* diffusion of the substitutional Cl–V_Al complex along the [1-10]-axis Σ3 (112) symmetric tilt grain boundary of IrAl (CsCl type): r2SCAN (remark: not checked against measurements) migration barrier (along [1-10]) 2.57 eV, migration barrier (along [11-1]) 3.46 eV, migration barrier in the easiest direction minus the bulk's 0.10 eV, migration barrier in the easiest direction minus the bulk's, plus the segregation energy -0.33 eV
* silicon, Au_Si–Na_i complex, total magnetic moment 1 μB for q = +1 and 0 μB for q = 0: DD-r²SCAN (remark: the spin is unsure) transition level above valence band (+1/0) 0.30 eV, transition level below conduction band (+1/0) 0.85 eV
* Pca2₁ Hf0.5Zr0.5O2 with 6.25% Lu on cation sites, compensated by vacancies on 1.56% of O sites, (001) film with εxx = εyy = +2% in the film plane, one Hf15Zr15Lu2O63 SQS supercell, homogeneous reversal, former spacer layers carrying the polarization afterwards and former polar layers acting as spacers: LDA (remark: not checked against measurements) switching barrier 22.6 meV per formula unit, energy of the reversed state relative to the start, with the dopants left in place 9.3 meV per formula unit, spontaneous polarization (half the charge switched along c) 46.4 μC/cm²
* h-boron nitride in P6_3/mmc, No. 194, N_B–O_N complex, at the measured lattice, charge 0, spin 1/2, about Cs symmetry, nucleus: O with 2 B at 1.37 Å, part of the defect, 2.3 Å from the atom with the most spin: HSE06 principal ¹⁷O hyperfine value (smallest in size) -20.0 MHz, principal ¹⁷O hyperfine value (middle in size) -20.0 MHz, principal ¹⁷O hyperfine value (largest in size) -33.2 MHz, core-polarization part of the isotropic ¹⁷O hyperfine coupling 2.75 MHz
* Zn4SeS3 in P-43m, No. 215, Ar_i, ordered alloy: DD-RSH-CAM distance from the Ar atom to its nearest neighbour, Zn (charge +2) 2.65 Å, distance from the Ar atom to its nearest neighbour, Zn (charge 0) 2.43 Å
* cadmium telluride in F-43m, No. 216, Ag on an interstitial site at the Te core of the interstitial-type Frank partial dislocation, b = 1/3⟨111⟩, line direction ⟨110⟩, stacking fault on (111), lowest-energy core structure found, one defect per 18.5 Å of dislocation line: r2SCAN (remark: this method missed its lab check in Si; the clean core has a lower form, which was corrected for; includes the potential of a charged line, which depends on the cell) binding energy to the dislocation (positive if they attract, charge +1) 0.69 eV
* SiH3 adsorbed on O-precovered (5.9 nm⁻²) Si-terminated Mo3Si(110), surface cell area 1.35 nm²: optB88-vdW//rev-vdW-DF2 (remark: the same calculation in rev-vdW-DF2 missed its lab check on clean surfaces) formation energy (against SiH4(g) and H2(g)) -0.89 eV, change in adsorption energy from the clean surface (positive if weaker) 0.10 eV
* hydroxylated wurtzite ZnO(0001), with 5.6 bridging OH per nm², C atom (in C2H5OZn; bonded to 3 H and C) of the adsorbed product of the step O-ZnEt* + N2O → O-Zn(OEt)* + N2 (earlier: ZnEt2 binds at O-H and loses Et as C2H6), coverage 0.92 per nm²: PBEsol ΔSCF on r²SCAN+rVV10 geometries (remark: its lab check passed, but had no case like this; the slab has an unscreened polarization field; the slab's own field lowers the top's lines by roughly 0.2 eV against the substrate's; the product may have lower forms) core-level C 1s binding energy (from the vacuum level of the adsorbate-free surface, calibrated to one measured line) 287.90 eV
* Rh(CO) adsorbed on the mixed aluminum/rhodium-terminated (110) face of RhAl already covered with 5.9 Al(CH3) species per square nanometer, surface cell area 1.01 nm²: rev-vdW-DF2 shortest bond from adsorbate Rh to surface Al 2.54 Å, shortest bond from adsorbate Rh to surface Rh 2.92 Å, Rh-C bond length within the adsorbate 1.87 Å, C-O bond length within the adsorbate 1.16 Å
* amorphous Al2O3 on monolayer MoS2, S atom (bonded to 3 Mo at 2.38 to 2.39 Å; 3.1 Å from the defect's centre; 1.6 Å into the monolayer MoS2 from the interface) at S on O's site (charge 0; 1.0 Å into the amorphous Al2O3 from the interface) in a stack: PBEsol ΔSCF on HSE06+D3(BJ) geometries (remark: atoms' shifts narrowly missed their lab check; one small model of the interface) core-level S 2p binding-energy shift (relative to the same atom without the defect) -0.08 eV, initial-state part of the S 2p shift (relative to the same atom without the defect) -0.07 eV, final-state (screening) part of the S 2p shift (relative to the same atom without the defect) -0.01 eV
* non-crystalline In-Zn oxide of metal composition In:Zn = 1:3, In atom (neighbours O at 2.05, 2.17, 2.19, 2.27 and 2.29 Å; nearest metal Zn at 2.96 Å; 3.04 Å from the defect) at interstitial H (charge +1; as a hydroxyl; nearest metals Zn at 2.3 Å, Zn at 2.5 Å, In at 2.8 Å, In at 2.8 Å and In at 3.0 Å): HSE06 ΔSCF on r²SCAN geometries (remark: not checked against measurements; a learned potential made the glass; includes a lasting rearrangement of the glass; without the cell's charged background, about 0.2 eV higher per unit of positive charge) core-level In 3d binding-energy shift (relative to its element's mean in the defect-free film) 0.36 eV
* TiAl in P4/mmm, free-standing 3.01 nm thick (111) film, indices of the four-atom cell, 13 atomic layers: r2SCAN (remark: this method missed its lab check on elements' work functions; magnetic here, unlike the bulk, perhaps spuriously) work function 4.35 eV